| crystal | case | theory | result |
|---|---|---|---|
| subsurface interstitial F under the Ni-terminated δ-Ni2Si(100) surface | axes b < a < c, 1.9 F atoms/nm², most stable site up to 2.15 Å deep | rev-vdW-DF2 | F height above the topmost atoms of the clean surface -1.67 Å; d_min(F–Si) 1.84 Å; d_min(F–Ni) 2.12 Å; Bader net atomic charge Q(F) -0.86 e |
| subsurface interstitial F under the Ru(10-11) surface | 1.5 F atoms/nm², most stable site up to 2.15 Å deep | rev-vdW-DF2 | F height above the topmost atoms of the clean surface -2.46 Å; d_min(F–Ru) 1.93 Å; Bader net atomic charge Q(F) -0.69 e |